We ran DFT-HSE06 on Ga_Si near the Si3N4/GaN polar-face interfaces (5.6 Å into amorphous Si3N4 from interface 1 (Ga face, (0001), of GaN), site bonded to 4 N) (remark: one site in one model) and found that its net spin moment (charge state 0) is 1 μB, its length of the Ga atom's shortest bond, to N (charge state 0) is 1.802 Å, its intrinsic atomic orbital (IAO) charge of the Ga atom (charge state 0) is 0.94 e and its largest Hirshfeld spin of one atom, on N (charge state 0) is 0.66 μB.
When the gas-phase reaction SiH3Ph → SiH2 + C6H6 is calculated with transition-state theory on CCSD(T)//PBE0-D3(BJ) (remark: not checked against measurements), the log10 of the high-pressure rate constant in s⁻¹ (200 °C) is -17.9, the log10 of the high-pressure rate constant in s⁻¹ (300 °C) is -12.4 and the log10 of the high-pressure rate constant in s⁻¹ (400 °C) is -8.5.